- amorphous InGaZnO₄ (a-InGaZnO₄), nearest metal to an H on metal at an O vacancy holding two H (charge 0): HSE06 on r²SCAN geometries (remark: such values missed their lab check; a learned potential made the glass; some sites include a lasting rearrangement of the glass) mean absolute ⁷¹Ga NQCC (C_Q) across 7 sites where that atom is Ga 14.9 MHz, lower end of the range of unsigned ⁷¹Ga quadrupole couplings C_Q at 7 such gallium sites 7.6 MHz, maximum absolute ⁷¹Ga quadrupolar coupling constant C_Q among 7 sites where that atom is Ga 26.5 MHz, ⁷¹Ga NMR C_Q magnitude spread (1σ, 7 sites where that atom is Ga) 7.0 MHz